DFT results

HfZrO4 (space group No. 7), v_Zr-W_Hf complex, polar orthorhombic phase, Hf and Zr in alternate (001) planes, charge -3, spin 1/2, about C1 symmetry, nucleus: W with 7 O at 1.77 to 2.50 Å, part of the defect and with the most spin / HSE06 (remark: transition-metal guests' couplings missed their lab check; much of the isotropic part may be the PAW potential's error; the PAW potential made test molecules' isotropic parts too large; the orbital term is left out, and may be large; the isotropic part lacks core polarization; in a test radical the isotropic part was over 25% off the all-electron value) / principal ¹⁸³W hyperfine coupling constant (smallest in magnitude) -122 MHz / principal ¹⁸³W hyperfine coupling constant (second largest in magnitude) -137 MHz / largest-magnitude principal value of the ¹⁸³W hyperfine tensor -229 MHz